First-principles data

gas-phase reaction RuCl3 → RuCl2 + Cl; PBE0-D3(BJ); Ru-Cl internuclear distance to the outgoing ligand in the undissociated reactant 2.204 angstrom; sum of Wiberg-Mayer bond orders to the leaving ligand 0.86; relaxed force constant of the bond that breaks 256 N/m; QTAIM charge of the leaving ligand in the reactant -0.43 e; electronic dissociation energy to unrelaxed fragments 328 kJ mol⁻¹